Computed values

NbSn₃S₈, neutral missing Sn atom (site 2 of 2) in a sheet, 36-atom supercell by PBEsol => WF 6.30 eV
Au₃Ag₇ [C2/m], (110) face, 7.8 Å thick layer by r²SCAN+SOC => WF 4.27 eV
CoNi₃ [Imm2], (100) face, 3.7 Å thick layer by r2SCAN => WF 4.26 eV
ScHf₄N₄ [I4/m], (001) face, 9.0 Å thick layer by PBEsol => WF 2.67 eV
TaNb2Al9 [C2/m], (100) surface, 8.5 Å film by BEEF-vdW => WF 4.35 eV
ZrTa₂N [P4/nmm], (100) face, 6.6 Å thick layer by PBEsol => WF 3.69 eV
Mg₄Pt₂GaGe, (11-20)-oriented slab, about 11 Å thick, orientation given in the ordered crystal's axes, with silver in place of the outermost magnesium by HSE06 => WF 4.61 eV
La₄Cu₂O [I4/mmm], (100) face, 12.3 Å thick layer by vdW-DF2 => WF 2.99 eV
SrN [C2/m], (001) surface, 19.9 Å film by BEEF-vdW => WF 2.21 eV
Y6RhZn5 [Cmmm], (010) surface, 22.2 Å film by PBEsol => WF 3.55 eV
BaIr₂Sn₂ [I4/mmm], (100) face, 8.9 Å thick layer by BEEF-vdW => WF 3.88 eV
Mg3Ag3Zn2 [Immm], (100) surface, 5.0 Å film by r2SCAN => WF 3.79 eV
HfTaC₂ [P4/nmm], (110) face, 6.8 Å thick layer by PBEsol => WF 3.55 eV
Rb₂Li₂PbO₄ [C2/m], (010) face, 5.1 Å thick layer by EV93 => WF 3.07 eV
La2InGa [P4/mmm], (110) surface, 5.4 Å film by HISS+SOC (remark: doubtful) => WF 2.90 eV
U₂Co₂Al [P4/mbm], (100) face, 7.0 Å thick layer by GAM (remark: doubtful) => WF 2.97 eV
NbW [Fd-3m], (111) surface, 14.8 Å film by PBEsol => WF 3.66 eV
SnAsTe3, Al substituting for As in a sheet, 1 in 7 by LDA => WF 5.14 eV
Ba₂ScO₄ [I4/mmm], (001) face, 13.2 Å thick layer by r²SCAN+rVV10 => WF 4.37 eV
ZrNbRu₂ [Fm-3m], (110) face, 6.7 Å thick layer by r2SCAN => WF 4.36 eV
Hf₆ZrTi₂ [P6/mmm], (10-10) face, 12.6 Å thick layer by r2SCAN => WF 3.34 eV
TaMoSe₄ [Pmma], 2D sheet, 4-layer by HISS => WF 5.82 eV
Co₅Pd₃ [P3m1], (11-20) face, 3.9 Å thick layer by PBEsol => WF 4.73 eV
Ti3Ru4Al [I4/mmm], (100) surface, 8.6 Å film by r2SCAN => WF 4.59 eV